hydroxylated monoclinic HfO2(-111), with 2.3 terminal OH and 2.3 bridging OH per nm², tetrakis(dimethylamido)hafnium adsorbed on a full inhibitor layer of (dimethylamino)trimethylsilane (bound by SiMe3(NMe2) + H* → SiC3H9* + C2H7N; 3.1 per nm²), less one molecule per cell,, 1.31 nm² cell
functional: HSE06-D3(BJ)//r²SCAN+rVV10
remark: not checked against measurements; the reference layer relaxed to a lower form
molecular adsorption energy (negative if bound): -0.84 eV